Formula, Space group, Case, Method, Remark, net magnetization [μ_B/atom], observed
Ba2FeTaO6, Fm-3m, P4/mmm order with 100% unlike pairs, DFT (PBEsol), not the ground state, 0.50, -
H4MnP3NS6, R3, -, r2SCAN meta-GGA, -, 0.33, -
monoclinic Cr2Cu2SbS6, #12, spins up-up-down, WC, -, 0.13, -
hexagonal MnNi6Ga, #187, -, optB88-vdW, -, 0.64, -
CdMnS2, Cm, -, SCAN, -, 0.00, -
rock-salt UBi, -, -, DFT (PBEsol), -, 1.39, -
rhombohedral VGaO3, #161, -, r2SCAN meta-GGA, -, 0.40, -
Y2MnZn4Ga3, P-4m2, -, HISS, -, 0.43, -
ScCo2Sn, Pm-3m, -, r2SCAN meta-GGA, -, 0.38, ScCo2Sn (Fm-3m): saturation moment per atom = 0.255 μB (at 4.2 or 5 K)
NiIn2O4, Imma, -, LDA+U, -, 0.29, -
rhombohedral Pt4Ni3, #146, spins ferromagnetic, BLYP, -, 0.49, -
orthorhombic Eu2MgZnAl6, #21, -1.5% biaxial strain in the (100) plane, r2SCAN meta-GGA, -, 1.40, -
monoclinic Cr3WTi2C6, #12, -, DFT (PBEsol), -, 0.18, -
tetragonal MnFeSe2, #115, -, DFT-LDA, -, 0.79, -
LaCrC2, Amm2, at 4 GPa, BLYP, -, 0.32, -
orthorhombic Mn3Co4Ga, #65, -, r2SCAN meta-GGA, -, 1.61, -